DFT results

Ge(100)-(2×1), with one SH and one H on each dimer, and every SH on the same side of the row, recoil ejection of GeH from the surface, kick along the outward normal to the group GeH as a whole, which has 3 Ge-Ge bonds to the surface and whose Ge lies 2.34 Å below the highest atom, 1.28 nm² cell at 0 K, one trajectory after a recoil of 7.901 eV | r2SCAN molecular dynamics | force pulling the GeH fragment back toward the surface at 126.38 fs 0.70 eV/Å | force pulling the GeH fragment back toward the surface at 156.99 fs 0.42 eV/Å | force pulling the GeH fragment back toward the surface at 190.96 fs 0.34 eV/Å | force pulling the GeH fragment back toward the surface at 228.43 fs 0.24 eV/Å